Calculated properties

r2SCAN+rVV10 run on tetragonal Al2BiP [No. 122] finished: ρ_calc = 4.81 g cm⁻³, E_compound − E_competing phases = 66 meV atom⁻¹, cohesive energy (E_coh) = 3.69 eV atom⁻¹
r2SCAN run on orthorhombic Sc3NiC4 [No. 71] finished: ρ_calc = 4.52 g cm⁻³, E_compound − E_competing phases = -11 meV atom⁻¹, cohesive energy (E_coh) = 6.44 eV atom⁻¹, N(EF) = 0.21 per eV per atom
r2SCAN+U run on monoclinic Hg2Mo2O7 [No. 13] finished: ρ_calc = 6.99 g cm⁻³, E_compound − E_competing phases = -3 meV atom⁻¹
r2SCAN run on monoclinic Zn3O(SO4)2 [No. 11] finished: ρ_calc = 3.89 g cm⁻³, E_compound − E_competing phases = 6 meV atom⁻¹, cohesive energy (E_coh) = 4.13 eV atom⁻¹
r2SCAN run on Ir2B3 [P63/mmc] finished: ρ_calc = 13.63 g cm⁻³, E_compound − E_competing phases = 64 meV atom⁻¹, cohesive energy (E_coh) = 6.71 eV atom⁻¹, N(EF) = 0.21 per eV per atom
r2SCAN run on LiBeSb [P63mc] finished: ρ_calc = 4.50 g cm⁻³, E_compound − E_competing phases = 15 meV atom⁻¹, cohesive energy (E_coh) = 2.97 eV atom⁻¹
r2SCAN run on Ho2Fe3Al [R-3m] finished: ρ_calc = 8.53 g cm⁻³, E_compound − E_competing phases = 27 meV atom⁻¹, N(EF) = 0.70 per eV per atom
r2SCAN run on TiAl3-type HfGa3 finished: ρ_calc = 9.58 g cm⁻³, E_compound − E_competing phases = -36 meV atom⁻¹, N(EF) = 0.24 per eV per atom
PBEsol run on B1 YSb finished: ρ_calc = 6.11 g cm⁻³, E_compound − E_competing phases = -200 meV atom⁻¹, N(EF) = 0.15 per eV per atom; vs lab value: density 5.97 g/cm³ (cubic)
r2SCAN+rVV10 run on rhombohedral Bi2MgTiO6 [No. 146] finished: ρ_calc = 7.85 g cm⁻³, E_compound − E_competing phases = 6 meV atom⁻¹, cohesive energy (E_coh) = 5.21 eV atom⁻¹
r2SCAN run on elpasolite (K2NaAlF6) finished: ρ_calc = 3.04 g cm⁻³, E_compound − E_competing phases = -47 meV atom⁻¹, cohesive energy (E_coh) = 4.64 eV atom⁻¹; vs lab value: density 2.99 g/cm³ (elpasolite, given as specific gravity)
r2SCAN run on orthorhombic Ag3AsSe4 [No. 31] finished: ρ_calc = 5.86 g cm⁻³, E_compound − E_competing phases = 25 meV atom⁻¹, cohesive energy (E_coh) = 2.81 eV atom⁻¹
r2SCAN run on orthorhombic Sc3S [No. 63] finished: ρ_calc = 3.47 g cm⁻³, E_compound − E_competing phases = 71 meV atom⁻¹, cohesive energy (E_coh) = 4.75 eV atom⁻¹, N(EF) = 0.71 per eV per atom
r2SCAN run on monoclinic Na3PdIn3O8 [No. 12] finished: ρ_calc = 5.59 g cm⁻³, E_compound − E_competing phases = 70 meV atom⁻¹, cohesive energy (E_coh) = 4.04 eV atom⁻¹
r2SCAN run on YRh3B2 [P6/mmm], no spin finished: ρ_calc = 8.87 g cm⁻³, cohesive energy (E_coh) = 6.24 eV atom⁻¹, N(EF) = 0.358 per eV per atom
r2SCAN run on trigonal Ti3TaIn2N2 [No. 156] finished: ρ_calc = 8.35 g cm⁻³, E_compound − E_competing phases = 43 meV atom⁻¹, cohesive energy (E_coh) = 5.61 eV atom⁻¹, N(EF) = 0.52 per eV per atom